{"compound": "alpha-Si3N4", "space_group": "P31c, no. 159", "method": "PBE+D4", "remark": "doubtful: it includes the strain energy of another functional's geometry", "formation energy [eV per atom]": -1.21, "observed": "formation enthalpy -828.9 kJ/mol (α)"}
{"compound": "TiWO5", "space_group": "I4mm, no. 107", "method": "r²SCAN", "formation energy [eV per atom]": -2.56}
{"compound": "ZrSn3S8", "space_group": "R-3m, no. 166", "method": "GGA-PBE", "remark": "doubtful: it includes the strain energy of another functional's geometry", "formation energy [eV per atom]": -0.62}
{"compound": "HfTiV2O8", "space_group": "Pm, no. 6", "method": "GGA-PBEsol", "formation energy [eV per atom]": -2.80}
{"compound": "Ba3Sr3Mn2N6", "space_group": "P-6", "method": "GGA-PBEsol", "formation energy [eV per atom]": -0.79}
{"compound": "CdGeBr6", "space_group": "R3, no. 146", "method": "r2SCAN+rVV10", "remark": "doubtful: it includes the strain energy of another functional's geometry", "formation energy [eV per atom]": -0.92}
{"compound": "TaWMo2N2", "space_group": "P21/m, no. 11", "method": "SevenNet-0 (machine-learned potential)", "formation energy [eV per atom]": -0.50}
{"compound": "Ti4AlN5", "space_group": "R-3m", "method": "MACE-MPA-0 (machine-learned potential)", "formation energy [eV per atom]": -1.63}